formula; space group; theory; result
Ra2MnNbO6; I4/mmm; r2SCAN+U; effective mass of electrons in the (001) plane 0.34 m0
GdDyS2Cl2; Pmm2, orthorhombic; r2SCAN+rVV10; "electron effective mass along b 4.8 m0; effective mass of electrons along the crystallographic a axis 8.1 m0; electron effective mass along the c axis 19 m0"
C12H16NiO2S8; P-1; r2SCAN+rVV10; "electron mass 17° off the [101] direction 2.4 m0; electron mass 8° off the [10−1] direction 7.5 m0; conduction-band effective mass 9° off the ac-plane normal 12 m0"
SrNiPdO4; Imma, orthorhombic; r2SCAN+U; "electron effective mass along the c axis 0.75 m0; electron effective mass along b 0.94 m0; effective mass of electrons along the crystallographic a axis 1.2 m0"
Cs3CdMn2Cl9; P-3m1, trigonal; r2SCAN+U+rVV10; "effective mass of electrons in the (001) plane 0.36 m0; electron effective mass along the c axis 0.42 m0"
Li4MnSiO6; C2; r2SCAN+U; "electron effective mass along b 10 m0; effective mass of electrons along the crystallographic a axis 11 m0"
RbH2Cl3; C2/c, monoclinic; DFT-r2SCAN; "effective mass m_n* for electrons 9° away from the a axis 0.42 m0; electron effective mass along b 0.43 m0; effective electron mass at 9° to the ab-plane normal 0.50 m0"
Tl2Cu2MnBr6; C2/m, monoclinic; r2SCAN+U+rVV10; "electron effective mass along b 0.37 m0; electron effective mass at 13° from the normal to the bc plane 0.58 m0; m_e* at 13° from c 0.76 m0"
Y2GeI2; R-3m, rhombohedral; r2SCAN+rVV10; "effective mass of electrons in the (001) plane 0.26 m0; electron effective mass along the c axis 11 m0"
CsPbCuS2; P2/c, monoclinic; r2SCAN+rVV10; "electron effective mass along b 0.29 m0; m_e* at 3° from c 0.32 m0; electron effective mass at 3° from the normal to the bc plane 1.3 m0"
CaLaCuSe3; Pnma, orthorhombic; r2SCAN+rVV10; "electron effective mass along b 0.56 m0; effective mass of electrons along the crystallographic a axis 1.5 m0; electron effective mass along the c axis 2.2 m0"
RbSc3O5; Pnma; DFT-r2SCAN; "electron effective mass along b 0.95 m0; effective mass of electrons along the crystallographic a axis 20 m0; electron effective mass along the c axis 31 m0"
CuC32N8Cl16; C2/m, monoclinic; r2SCAN+rVV10; electron effective mass along the c axis 2.1 m0
SO3 (sulfur trioxide); Ama2, orthorhombic; r2SCAN+rVV10; "effective mass of electrons along the crystallographic a axis 0.32 m0; electron effective mass along the c axis 2.5 m0; electron effective mass along b 4.8 m0"
AgI2; P-1, triclinic; r2SCAN+rVV10; "electron mass 31° off the [111] direction 0.13 m0; electron mass 25° off the [1−10] direction 5.8 m0; electron mass 8° off the [10−1] direction 8.2 m0"
C4H6O6 (tartaric acid); P2_1, monoclinic; r2SCAN+rVV10; "electron mass 14° off the [10−1] direction 11 m0; electron effective mass along b 15 m0; electron effective mass at 20° from the normal to the bc plane 33 m0"
AgCrZrS4; Imma, orthorhombic; DFT-r2SCAN; "electron effective mass along b 0.38 m0; effective mass of electrons along the crystallographic a axis 0.52 m0; electron effective mass along the c axis 1.3 m0"
LiTlIn2I4; P2/m, monoclinic; r2SCAN+rVV10; "[101]-direction electron mass 0.30 m0; [10−1]-direction electron mass 0.39 m0; electron effective mass along b 0.56 m0"
KNH2SeO3; P2_1/c, monoclinic; r2SCAN+rVV10; "electron effective mass along b 0.57 m0; conduction-band effective mass along the bc-plane normal 0.58 m0; electron effective mass along the c axis 0.65 m0"
Na2CdGe2Se6; Cc, monoclinic; r2SCAN+rVV10; "electron effective mass along b 0.41 m0; electron effective mass at 4° from the normal to the bc plane 0.53 m0; m_e* at 4° from c 1.7 m0"
Pb4HgF10; R-3m; DFT-r2SCAN; effective mass of electrons in the (001) plane 1.0 m0
CdGeI4; C2/m, monoclinic; r2SCAN+rVV10; "electron effective mass along the c axis 0.39 m0; electron effective mass along b 0.57 m0; conduction-band effective mass along the bc-plane normal 0.96 m0"
C14H12CoN4O5; C2/m, monoclinic; r2SCAN+rVV10; "electron effective mass along the c axis 4.0 m0; electron effective mass along b 6.6 m0"
Sr2BiCrO6; C2/m, monoclinic; r2SCAN+U; "electron effective mass along b 0.66 m0; m_e* at 4° from c 0.68 m0; electron effective mass at 4° from the normal to the bc plane 0.77 m0"